DFT results

(001) NiCu surface (space group C2/m), 4.2 Å thick layer
functional: LDA
DOS near EF (about ±0.2 eV): 1.434 states/eV per atom

Ti3Sn2Sb2 (space group C2/m), (001) surface, 10.7 Å film
functional: PBEsol
DOS near EF (about ±0.2 eV): 0.854 states/eV per atom

Sn3S2 (space group P21/m), atomically thin sheet, 1-layer-thick film
functional: vdW-DF-cx
remark: doubtful: the k-mesh, or the interpolation on it, may be too coarse
DOS near EF (about ±0.2 eV): 0.227 states/eV per atom

HfMoN2 (space group P-6m2)
functional: r2SCAN
DOS near EF (about ±0.2 eV): 0.242 states/eV per atom
average vF: 2.271 10⁵ m/s